Relaxed structures from a DFT study of C on Sb's site at the Al core of the 30° Shockley partial in AlSb (F-43m)

They can include metastable forms and reference structures, such as a clean host or a free molecule. Learned potentials proposed many of the starting structures, and made any amorphous part.

The defect in the dipole's cell (Al288CSb287, charge +1), relaxed in r2SCAN:
576
Lattice="23.3494 -21.4254 1.0394 22.1577 21.4254 -0.9375 0 0 17.4789" pbc="T T T"
Sb 13.609 10.253 -0.396
Al 16.151 11.139 -0.263
Al 31.307 11.118 -0.329
Sb 18.732 6.69 -0.208
Sb 26.321 6.671 -0.17
Al 21.263 7.567 -0.172
Al 28.836 7.556 -0.226
Sb 21.23 10.242 -0.192
Sb 28.796 10.226 -0.241
Al 23.757 11.125 -0.186
Sb 16.177 13.826 -0.242
Sb 23.754 13.801 -0.152
Al 18.718 14.708 -0.162
Al 26.274 14.687 -0.184
Sb 23.89 3.109 -0.08
Al 18.807 4.016 -0.132
Al 26.405 4 -0.106
Sb 18.777 17.388 -0.074
Sb 26.295 17.363 -0.103
Al 21.32 18.287 -0.044
Sb 14.119 -0.487 0.139
Sb 21.507 -0.447 0.073
Al 24.022 0.439 0.063
Al 16.575 0.459 0.054
Al 34.141 3.954 0.073
Al 21.654 -3.119 0.193
Al 14.144 -3.17 0.3
Al 29.296 -3.102 0.273
Sb 31.909 -7.553 0.427
Sb 34.443 -3.898 0.41
Al 11.688 -6.87 0.497
Al 34.437 -6.613 0.532
Sb 11.713 -4.24 0.506
Sb 9.143 -7.649 0.639
Al 6.643 -3.158 0.768
Al 36.964 -3.011 0.864
Sb 6.689 -0.463 0.928
Al 4.239 0.483 1.038
Sb 44.868 -0.456 1.165
Sb 37.175 -0.283 1.216
Al 42.37 0.466 1.225
Sb 4.595 3.141 1.315
Al 7.168 4.009 1.392
Sb 7.232 6.69 1.495
Al 37.038 3.958 1.618
Sb 37.548 6.632 1.632
Al 35.102 1.36 1.716
C 35.109 3.317 1.747
Al 9.785 7.546 1.704
Sb 12.44 3.074 1.828
Al 32.623 7.601 1.803
Sb 32.58 10.261 1.835
Al 12.341 11.172 1.764
Sb 14.911 6.685 1.872
Sb 30.116 6.681 1.942
Sb 17.427 10.254 1.934
Sb 10.434 -0.671 1.999
Al 14.97 4.006 1.957
Al 30.166 4.004 2.001
Sb 22.531 6.676 2.022
Al 17.448 7.574 1.963
Al 25.052 7.559 2.011
Sb 25.016 10.232 1.995
Al 19.963 11.134 1.99
Al 27.535 11.114 1.951
Sb 19.975 13.813 2.023
Sb 27.523 13.784 1.983
Al 22.505 14.7 2.044
Sb 20.087 3.12 2.076
Sb 27.667 3.109 2.086
Al 22.611 4.004 2.091
Sb 22.553 17.377 2.132
Al 25.08 18.281 2.11
Sb 25.33 -0.457 2.244
Sb 33.007 -0.262 2.247
Al 27.843 0.443 2.216
Sb 17.739 -0.446 2.298
Al 12.819 0.447 2.256
Al 20.247 0.451 2.253
Sb 20.369 -18.284 2.381
Al 22.899 -17.381 2.35
Sb 22.985 -14.706 2.435
Al 25.516 -13.813 2.449
Sb 22.936 -4.018 2.383
Al 17.882 -3.12 2.407
Al 25.459 -3.128 2.393
Al 17.908 -13.869 2.49
Sb 17.946 -11.182 2.525
Sb 25.553 -11.131 2.483
Al 20.467 -10.272 2.48
Al 28.088 -10.237 2.533
Sb 20.463 -7.591 2.466
Sb 28.102 -7.547 2.507
Al 15.424 -6.705 2.548
Al 22.985 -6.694 2.452
Sb 15.381 -4.03 2.5
Sb 30.64 -3.93 2.496
Al 30.64 -6.635 2.588
Al 10.4 -3.287 2.617
Al 33.189 -2.983 2.556
Sb 33.162 -11.179 2.694
Al 12.939 -10.285 2.67
Sb 12.924 -7.624 2.708
Sb 35.709 -7.549 2.745
Al 7.879 -6.769 2.837
Sb 7.887 -4.102 2.901
Al 38.25 -6.669 2.956
Sb 38.287 -3.968 3.026
Al 8.154 0.453 2.999
Al 40.858 -3.123 3.148
Sb 3.065 -0.461 3.232
Al 0.572 0.462 3.29
Sb 41.041 -0.442 3.369
Al 38.563 0.535 3.415
Al 34.126 3.953 3.428
Sb 8.494 3.081 3.562
Sb 38.65 3.196 3.65
Al 36.366 7.603 3.819
Al 11.075 3.909 3.945
Sb 11.072 6.615 3.919
Sb 33.9 6.619 3.907
Al 13.608 7.553 4.033
Sb 13.609 10.252 3.974
Al 31.318 11.125 4.033
Sb 31.571 3.186 4.115
Al 28.841 7.567 4.121
Sb 28.802 10.238 4.125
Al 16.145 11.153 4.101
Sb 16.16 13.846 4.119
Sb 16.261 3.116 4.184
Al 18.798 4.005 4.242
Sb 18.726 6.681 4.163
Sb 26.327 6.676 4.193
Al 21.258 7.564 4.2
Sb 21.231 10.241 4.177
Al 23.758 11.127 4.184
Sb 23.766 13.804 4.217
Al 18.707 14.709 4.205
Al 26.289 14.694 4.186
Sb 23.889 3.112 4.287
Al 26.4 4.004 4.26
Sb 18.754 17.39 4.293
Sb 26.338 17.375 4.264
Al 21.296 18.288 4.324
Sb 21.547 -0.451 4.426
Sb 29.1 -0.444 4.436
Al 24.051 0.443 4.411
Al 31.572 0.538 4.362
Sb 24.142 -18.286 4.527
Al 19.055 -17.376 4.538
Al 26.685 -17.386 4.546
Al 16.413 0.451 4.45
Sb 26.771 -14.709 4.637
Al 21.715 -13.818 4.623
Sb 24.265 -7.573 4.644
Sb 19.155 -4.019 4.587
Sb 26.754 -4.008 4.597
Al 21.666 -3.123 4.557
Al 29.285 -3.112 4.644
Sb 13.882 -0.469 4.565
Sb 19.189 -14.709 4.66
Al 29.312 -13.826 4.708
Sb 21.743 -11.142 4.661
Sb 29.353 -11.141 4.731
Al 16.716 -10.264 4.72
Al 24.271 -10.251 4.661
Sb 16.699 -7.593 4.715
Al 19.209 -6.693 4.651
Al 26.796 -6.687 4.675
Al 14.101 -3.14 4.674
Sb 14.212 -11.17 4.817
Sb 31.91 -7.556 4.799
Sb 34.473 -3.917 4.809
Al 31.893 -10.256 4.852
Al 11.628 -6.697 4.875
Al 34.443 -6.631 4.902
Sb 11.592 -4 4.89
Sb 9.136 -7.631 5.009
Al 6.709 -3.165 5.134
Sb 6.966 -0.479 5.239
Al 37.038 -3.135 5.251
Al 4.435 0.451 5.37
Sb 44.773 -0.452 5.536
Sb 37.341 -0.466 5.6
Al 42.269 0.466 5.6
Sb 4.624 3.125 5.673
Al 7.185 3.999 5.742
Sb 7.241 6.683 5.852
Sb 35.063 3.329 5.976
Al 37.606 4.087 5.954
Sb 37.613 6.749 6.006
Al 35.09 0.737 6.123
Al 9.789 7.545 6.066
Al 32.63 7.522 6.125
Al 12.339 11.168 6.135
Sb 12.4 3.048 6.222
Sb 14.899 6.667 6.247
Sb 32.594 10.203 6.171
Al 14.95 3.981 6.338
Al 30.225 4.027 6.308
Sb 30.107 6.687 6.299
Al 17.439 7.566 6.331
Sb 17.422 10.249 6.296
Al 27.535 11.106 6.321
Sb 20.093 3.119 6.444
Sb 27.709 3.118 6.426
Sb 22.536 6.675 6.39
Al 25.057 7.556 6.378
Sb 25.016 10.228 6.365
Al 19.96 11.129 6.358
Sb 19.975 13.809 6.385
Sb 27.518 13.776 6.359
Al 22.506 14.699 6.406
Al 22.615 4.002 6.461
Sb 22.558 17.377 6.485
Al 25.085 18.286 6.463
Sb 17.767 -0.454 6.599
Sb 25.299 -0.454 6.618
Sb 32.818 -0.451 6.608
Al 20.268 0.449 6.586
Al 27.8 0.45 6.594
Sb 20.304 -18.282 6.718
Al 22.854 -17.388 6.705
Sb 22.965 -14.714 6.801
Al 25.497 -13.82 6.818
Sb 20.471 -7.571 6.841
Al 22.992 -6.686 6.824
Sb 15.382 -4.042 6.839
Sb 22.936 -4.011 6.756
Al 17.883 -3.127 6.76
Al 25.457 -3.124 6.762
Al 12.668 0.428 6.809
Al 17.965 -13.799 6.867
Sb 17.974 -11.13 6.902
Sb 25.536 -11.142 6.85
Al 28.072 -10.259 6.905
Al 20.491 -10.245 6.853
Sb 28.074 -7.578 6.877
Al 15.427 -6.717 6.9
Sb 30.577 -4.005 6.869
Al 33.117 -3.116 6.946
Al 12.939 -10.303 6.998
Sb 12.926 -7.64 6.999
Al 30.609 -6.691 6.962
Sb 33.161 -11.182 7.061
Sb 35.707 -7.557 7.123
Al 7.875 -6.78 7.219
Al 10.374 -3.283 7.193
Sb 7.866 -4.117 7.31
Al 38.252 -6.694 7.352
Sb 38.298 -4.008 7.458
Al 40.86 -3.134 7.535
Sb 3.098 -0.452 7.518
Al 0.595 0.462 7.593
Al 7.998 0.479 7.555
Sb 10.369 -0.665 7.809
Sb 41.01 -0.453 7.782
Al 38.51 0.493 7.914
Sb 8.453 3.11 7.954
Sb 38.761 3.155 8.135
Al 36.371 7.625 8.219
Al 11.05 3.924 8.328
Al 33.852 4.086 8.321
Sb 11.06 6.624 8.292
Sb 33.859 6.74 8.343
Sb 13.608 10.249 8.345
Al 13.601 7.553 8.404
Al 31.323 11.084 8.38
Sb 31.392 3.14 8.541
Sb 18.734 6.691 8.532
Al 28.843 7.551 8.502
Sb 21.231 10.242 8.548
Sb 28.803 10.219 8.492
Al 16.15 11.133 8.474
Sb 16.177 13.818 8.496
Sb 16.286 3.116 8.552
Al 18.813 4.017 8.611
Al 26.428 3.997 8.619
Sb 26.328 6.667 8.561
Al 21.266 7.566 8.569
Al 23.758 11.123 8.555
Sb 23.753 13.799 8.587
Al 18.719 14.7 8.574
Al 26.274 14.684 8.556
Sb 26.293 17.361 8.636
Sb 23.906 3.111 8.651
Sb 18.783 17.378 8.661
Al 21.323 18.285 8.69
Sb 29.051 -0.463 8.793
Sb 21.507 -0.446 8.805
Al 24.021 0.44 8.79
Al 16.579 0.458 8.794
Al 31.525 0.485 8.757
Sb 24.134 -18.287 8.872
Al 26.683 -17.392 8.895
Al 21.654 -3.118 8.927
Sb 14.122 -0.489 8.88
Al 19.126 -17.386 8.959
Sb 19.2 -14.711 9.038
Sb 26.769 -14.716 8.995
Al 21.721 -13.819 9
Sb 21.748 -11.143 9.034
Al 24.272 -10.256 9.035
Sb 24.26 -7.579 9.016
Al 19.199 -6.683 9.024
Al 26.787 -6.697 9.048
Sb 19.14 -4.009 8.959
Sb 26.735 -4.021 8.969
Al 14.145 -3.173 9.039
Al 29.26 -3.129 9.02
Al 29.314 -13.842 9.071
Sb 29.35 -11.156 9.099
Al 16.71 -10.248 9.096
Sb 16.684 -7.577 9.09
Sb 14.194 -11.133 9.191
Al 31.89 -10.268 9.223
Sb 31.903 -7.572 9.173
Al 11.69 -6.876 9.234
Sb 11.714 -4.244 9.245
Sb 34.463 -3.931 9.194
Al 34.436 -6.637 9.279
Sb 9.15 -7.675 9.365
Al 6.643 -3.162 9.509
Al 37.02 -3.062 9.642
Sb 6.687 -0.466 9.666
Al 4.236 0.481 9.771
Sb 44.868 -0.458 9.883
Al 42.368 0.456 9.942
Sb 37.151 -0.393 10.059
Sb 4.582 3.14 10.051
Al 7.158 4.007 10.131
Sb 7.227 6.687 10.235
Al 37.562 4.094 10.359
Sb 37.618 6.751 10.389
Al 9.781 7.542 10.444
Al 12.338 11.164 10.507
Sb 12.439 3.072 10.568
Sb 35.056 3.279 10.551
Sb 14.911 6.684 10.613
Al 32.597 7.604 10.555
Sb 32.58 10.262 10.57
Sb 10.431 -0.674 10.735
Al 14.97 4.005 10.697
Sb 30.102 6.68 10.687
Al 17.448 7.573 10.703
Sb 25.024 10.226 10.735
Sb 17.426 10.254 10.675
Al 19.963 11.132 10.73
Al 27.545 11.106 10.691
Sb 27.526 13.778 10.722
Sb 20.105 3.122 10.817
Sb 27.672 3.108 10.828
Al 22.636 4.001 10.835
Al 30.172 4.011 10.768
Sb 22.541 6.674 10.762
Al 25.065 7.552 10.753
Sb 19.974 13.811 10.764
Al 22.504 14.7 10.783
Al 25.078 18.281 10.849
Sb 32.743 -0.454 10.934
Sb 22.552 17.377 10.871
Sb 25.297 -0.459 10.987
Sb 17.747 -0.444 11.038
Al 12.819 0.444 10.996
Al 27.798 0.439 10.973
Al 20.257 0.452 10.995
Sb 20.377 -18.293 11.12
Al 22.901 -17.39 11.086
Sb 22.929 -4.013 11.123
Al 17.886 -3.118 11.147
Al 25.448 -3.129 11.134
Sb 22.979 -14.715 11.174
Al 17.97 -13.798 11.24
Al 25.509 -13.827 11.188
Sb 25.539 -11.149 11.222
Al 20.492 -10.245 11.222
Sb 20.47 -7.572 11.206
Sb 28.066 -7.587 11.247
Al 22.989 -6.687 11.193
Sb 15.383 -4.028 11.239
Sb 30.558 -4.019 11.239
Sb 17.976 -11.129 11.268
Al 28.071 -10.266 11.273
Al 15.425 -6.704 11.288
Al 30.597 -6.697 11.331
Al 33.079 -3.086 11.299
Sb 33.159 -11.186 11.435
Al 12.943 -10.29 11.412
Sb 12.926 -7.627 11.447
Al 10.399 -3.29 11.355
Al 35.049 0.753 11.384
Sb 35.712 -7.562 11.492
Al 7.889 -6.79 11.572
Sb 7.89 -4.118 11.637
Al 38.26 -6.701 11.711
Al 8.151 0.452 11.738
Sb 38.32 -4.02 11.795
Al 40.881 -3.139 11.893
Sb 3.066 -0.461 11.965
Al 0.573 0.462 12.017
Sb 41.132 -0.468 12.11
Al 38.641 0.42 12.189
Sb 8.49 3.08 12.299
Sb 38.782 3.11 12.487
Al 36.373 7.612 12.603
Al 11.072 3.908 12.684
Sb 11.07 6.614 12.659
Sb 33.845 6.793 12.746
Sb 13.608 10.25 12.718
Al 33.889 4.155 12.833
Al 13.606 7.552 12.774
Al 16.147 11.145 12.85
Al 31.329 11.106 12.791
Sb 16.265 3.115 12.922
Sb 31.443 3.106 12.941
Sb 18.729 6.681 12.902
Sb 26.336 6.67 12.942
Al 21.263 7.563 12.938
Al 28.849 7.563 12.884
Sb 21.233 10.24 12.917
Sb 28.808 10.233 12.871
Al 23.762 11.125 12.922
Sb 16.166 13.833 12.877
Al 26.291 14.693 12.923
Sb 23.916 3.114 13.039
Al 18.804 4.005 12.979
Al 26.438 3.998 13.028
Sb 23.767 13.804 12.955
Al 18.71 14.703 12.951
Sb 18.763 17.381 13.044
Sb 26.337 17.374 13.003
Al 31.527 0.419 13.141
Al 21.301 18.286 13.068
Sb 29.032 -0.463 13.189
Sb 21.552 -0.447 13.176
Al 24.058 0.444 13.171
Al 16.416 0.451 13.19
Sb 24.131 -18.286 13.276
Al 19.126 -17.392 13.327
Al 26.677 -17.389 13.289
Sb 19.158 -4.013 13.33
Sb 26.728 -4.025 13.34
Al 21.669 -3.119 13.302
Sb 13.884 -0.469 13.305
Sb 19.205 -14.714 13.407
Sb 26.768 -14.712 13.378
Al 21.723 -13.82 13.369
Al 29.31 -13.829 13.45
Sb 21.746 -11.143 13.403
Al 24.27 -10.256 13.404
Sb 24.256 -7.58 13.387
Al 19.213 -6.686 13.395
Al 26.784 -6.699 13.418
Al 14.101 -3.14 13.414
Al 29.249 -3.126 13.387
Sb 29.351 -11.145 13.472
Al 16.722 -10.25 13.467
Sb 16.701 -7.581 13.458
Sb 31.911 -7.561 13.538
Sb 34.479 -3.907 13.534
Sb 14.218 -11.159 13.564
Al 31.893 -10.258 13.594
Al 11.629 -6.699 13.614
Al 34.443 -6.615 13.637
Sb 11.592 -4.001 13.629
Sb 9.141 -7.645 13.753
Al 6.71 -3.17 13.868
Al 37.062 -3.093 13.977
Sb 6.962 -0.482 13.977
Al 35.13 0.773 14.016
Al 4.43 0.451 14.109
Sb 44.814 -0.456 14.28
Al 42.324 0.465 14.34
Sb 37.436 -0.467 14.4
Sb 4.624 3.125 14.414
Al 7.185 4 14.482
Sb 7.241 6.685 14.593
Al 37.586 4.074 14.706
Sb 37.623 6.74 14.766
Al 9.79 7.548 14.807
Al 12.339 11.178 14.875
Sb 12.399 3.048 14.959
Sb 35.104 3.246 15.038
Sb 14.899 6.666 14.986
Al 32.62 7.558 14.987
Sb 17.425 10.245 15.041
Sb 32.589 10.231 14.972
Al 14.949 3.981 15.074
Sb 22.536 6.675 15.13
Sb 30.109 6.68 15.067
Al 17.44 7.563 15.071
Al 25.058 7.557 15.121
Sb 25.016 10.229 15.105
Al 19.962 11.129 15.098
Al 27.536 11.108 15.063
Sb 19.978 13.808 15.13
Sb 27.518 13.778 15.098
Al 22.508 14.7 15.147
Sb 20.094 3.119 15.183
Sb 27.729 3.117 15.227
Al 22.617 4.002 15.201
Al 30.252 4.015 15.15
Sb 22.559 17.378 15.231
Al 25.086 18.286 15.204
Sb 17.768 -0.453 15.342
Sb 32.988 -0.372 15.277
Al 20.268 0.45 15.331
Sb 25.313 -0.451 15.384
Al 27.821 0.446 15.373
Sb 20.324 -18.284 15.524
Al 22.864 -17.387 15.475
Sb 22.972 -14.712 15.549
Sb 22.938 -4.009 15.502
Al 17.884 -3.125 15.503
Al 25.46 -3.122 15.512
Al 12.667 0.428 15.547
Al 17.966 -13.799 15.605
Al 25.502 -13.817 15.562
Sb 17.979 -11.129 15.643
Sb 25.54 -11.139 15.594
Al 28.075 -10.253 15.646
Al 20.494 -10.243 15.594
Sb 20.473 -7.569 15.584
Sb 28.079 -7.572 15.616
Al 15.428 -6.712 15.644
Al 22.994 -6.683 15.568
Sb 15.383 -4.038 15.581
Sb 30.587 -3.989 15.594
Al 33.107 -3.028 15.628
Al 12.938 -10.294 15.747
Sb 12.926 -7.633 15.742
Al 30.613 -6.673 15.693
Sb 33.163 -11.177 15.803
Sb 35.708 -7.544 15.86
Al 10.374 -3.282 15.931
Al 7.875 -6.779 15.957
Sb 7.865 -4.116 16.047
Al 38.251 -6.677 16.099
Sb 38.293 -3.985 16.198
Al 40.86 -3.123 16.275
Sb 3.104 -0.453 16.266
Al 0.603 0.463 16.35
Al 7.996 0.48 16.292
Sb 41.087 -0.449 16.526
Sb 10.368 -0.664 16.551
Al 38.621 0.535 16.586
Sb 8.456 3.11 16.691
Sb 38.662 3.186 16.954
Sb 11.062 6.626 17.031
Al 36.359 7.632 16.97
Al 11.052 3.925 17.065
Sb 33.902 6.635 17.143
Al 13.603 7.556 17.142
Sb 16.282 3.116 17.289
Sb 31.558 3.177 17.359
Sb 29.172 -0.434 17.544
Al 31.679 0.52 17.451
Sb 24.152 -18.286 17.63
Al 26.695 -17.389 17.643
Al 19.052 -17.383 17.737
Sb 26.776 -14.711 17.738
Al 21.718 -13.818 17.743
Sb 19.14 -4.011 17.701
Sb 26.764 -4.002 17.711
Sb 19.196 -14.713 17.778
Al 29.32 -13.834 17.813
Sb 21.749 -11.142 17.775
Sb 29.356 -11.146 17.839
Al 16.709 -10.253 17.836
Al 24.275 -10.248 17.777
Sb 16.685 -7.58 17.832
Sb 24.272 -7.571 17.757
Al 19.198 -6.686 17.766
Al 26.802 -6.68 17.788
Sb 14.194 -11.129 17.932
Al 31.894 -10.254 17.963
